Calculations on molybdomenite (lead selenite) with GGA-PBEsol yield a mean distance from the Pb site to its 7 nearest neighbours of 2.679 Å.